First-principles data

* BN (boron nitride) (space group P6̄m2), +3% equibiaxial strain in (0001), other strain components zero: GFN1-xTB (tight binding) strain energy E_s 51.21 meV/atom, average of the two in-plane principal stresses (tension taken as positive) 27.45 GPa
* AgScSe₂ (space group I4₁/amd), uniaxial [110] strain of -1%: MACE-MPA-0 (machine-learned potential) strain energy E_s 0.351 meV/atom, uniaxial stress (tension positive) -0.489 GPa
* Bi₃SbTe₆ (space group R3m), -1% equibiaxial strain in (001): GFN1-xTB (tight binding) strain energy E_s 1.124 meV/atom, average of the two in-plane principal stresses (tension taken as positive) -0.588 GPa
* TiWO₅ (space group Pmn2₁), uniaxial [010] strain of +2%: PBE strain energy E_s 1.822 meV/atom, uniaxial stress (tension positive) 1.951 GPa
* PdPtNi6 (space group P4/mmm), +2.25% shear strain between [001] and [110]: PET-OMat-S (machine-learned potential) strain energy E_s 2.153 meV/atom, shear stress 2.545 GPa
* TiCo (space group Pm3̄m), -4.5% equibiaxial strain in (001): MEAM (force field) strain energy E_s 40.82 meV/atom, average of the two in-plane principal stresses (tension taken as positive) -8.047 GPa
* Hf₂Ta₃WC₆ (space group Cm), -1% equibiaxial strain in (001): SevenNet-0 (machine-learned potential) strain energy E_s 2.852 meV/atom, average of the two in-plane principal stresses (tension taken as positive) -3.986 GPa
* Na₂Si₂O₅ (disodium disilicate) (space group P4/mmm), -1% equibiaxial strain in (100): PBEsol strain energy E_s -0.017 meV/atom, average of the two in-plane principal stresses (tension taken as positive) -0.305 GPa
* RuCo2Cu (space group Imm2), -4.5% uniaxial strain along [010]: SevenNet-0 (machine-learned potential) strain energy E_s 13.56 meV/atom, uniaxial stress (tension positive) -8.456 GPa
* tetragonal strontium zirconium trioxide (space group I4/mcm), uniaxial [001] strain of +1.6%: rigid-ion Morse (force field) strain energy E_s 3.977 meV/atom, uniaxial stress (tension positive) 5.463 GPa
* ordered Hf₀.₅Zr₀.₅S₂, sheet, both in-plane lattice constants changed by +2%: PET-MAD-S 1.6 (machine-learned potential) strain energy E_s 8.499 meV/atom, average in-plane stress (tensile positive) 1.688 N/m
* delafossite ScCuO₂ (space group R3̄m), uniaxial [0001] strain of +2.4%, laterally clamped: PBEsol strain energy E_s 8.173 meV/atom, uniaxial stress (tension positive) 8.872 GPa
* Hf2V3N5 (space group R-3m), +1.6% biaxial strain in the (0001) plane: PBEsol (remark: doubtful) strain energy E_s 7.472 meV/atom
* GaN (gallium mononitride), -1.5% equibiaxial strain in (0001): vdW-DF2 strain energy E_s 6.557 meV/atom, average of the two in-plane principal stresses (tension taken as positive) -5.577 GPa
* Pt₃S₂Se₄ (space group P3m1), +0.5% equibiaxial strain in (0001): PBE+D3(BJ) strain energy E_s 0.642 meV/atom, average of the two in-plane principal stresses (tension taken as positive) 1.008 GPa
* Pb2FeNbO6 (space group P4/mmm), +2.4% biaxial strain in the (001) plane: CHGNet 0.3.0 (machine-learned potential) (remark: not the ground state) strain energy E_s 11.18 meV/atom, average of the two in-plane principal stresses (tension taken as positive) 5.325 GPa
* Cd₃S₂Se (space group Cm), -2.25% equibiaxial strain in (100): Stillinger-Weber (force field) strain energy E_s 10.01 meV/atom, average of the two in-plane principal stresses (tension taken as positive) -2.837 GPa
* TiMo₇ (space group C2/m), uniaxial [001] strain of -2%: LDA (remark: doubtful) strain energy E_s 5.364 meV/atom
* GeSi₁₃ (space group R3m), uniaxial [11̄00] strain of -2%: Tersoff (force field) strain energy E_s 3.517 meV/atom, uniaxial stress (tension positive) -2.755 GPa
* defect chalcopyrite CdAl₂Te₄, uniaxial [100] strain of -1%: MACE-MPA-0 (machine-learned potential) strain energy E_s 0.282 meV/atom, uniaxial stress (tension positive) -0.266 GPa
* ordered NiGe₀.₅Si₀.₅ (space group Pmc2₁), uniaxial [100] strain of -1.2%: r2SCAN (remark: doubtful: it includes the strain energy of another functional's geometry) strain energy E_s 0.496 meV/atom
* PtBi₂ (platinum dibismuthide) (space group P31m), -1.2% equibiaxial strain in (0001): PBE (remark: doubtful) strain energy E_s 2.511 meV/atom
* SnS (space group Pnma), -1% uniaxial strain along [001]: SevenNet-l3i5 (machine-learned potential) strain energy E_s 0.118 meV/atom, uniaxial stress (tension positive) -0.150 GPa
* HfSSe (space group P3m1), uniaxial [0001] strain of -3%: MACE-MPA-0+D3(BJ) (machine-learned potential) strain energy E_s 3.329 meV/atom, uniaxial stress (tension positive) -1.725 GPa
* ordered In₀.₇₅Ga₀.₂₅Se (space group P3m1), +1% equibiaxial strain in (0001): PET-MAD-S 1.6+D3(BJ) (machine-learned potential) strain energy E_s 1.562 meV/atom, average of the two in-plane principal stresses (tension taken as positive) 0.870 GPa
* Sn2GeSi (space group Pmm2), -0.5% uniaxial strain along [001]: PBE strain energy E_s 0.142 meV/atom, uniaxial stress (tension positive) -0.301 GPa
* Mn₆IrPt (space group P6̄m2), +1.5% equibiaxial strain in (0001), other strain components zero: vdW-DF-C09 (remark: doubtful: it includes the strain energy of another functional's geometry) strain energy E_s 30.16 meV/atom
* SiO2 (space group P6422), -1.6% biaxial strain in the (0001) plane: non-SCC DFTB (tight binding) strain energy E_s 2.862 meV/atom, average of the two in-plane principal stresses (tension taken as positive) -2.196 GPa
* CoNi₄Si₁₀ (space group I4/mmm), +1% equibiaxial strain in (001), other strain components zero: GFN1-xTB (tight binding) strain energy E_s 2.138 meV/atom, average of the two in-plane principal stresses (tension taken as positive) 2.187 GPa
* LaRu₄P₁₂ (space group Im3̄), -1% equibiaxial strain in (001): PET-MAD-S 1.6 (machine-learned potential) strain energy E_s 2.956 meV/atom, average of the two in-plane principal stresses (tension taken as positive) -3.126 GPa
* ordered Mg₀.₅Zn₀.₅Te (space group P3m1), +2% equibiaxial strain in (0001), other strain components zero: LDA strain energy E_s 7.168 meV/atom, average of the two in-plane principal stresses (tension taken as positive) 1.826 GPa
* NbTi₅C₂N₂ (space group C2), -1% equibiaxial strain in (001): PET-OMat-S (machine-learned potential) strain energy E_s 3.148 meV/atom, average of the two in-plane principal stresses (tension taken as positive) -4.330 GPa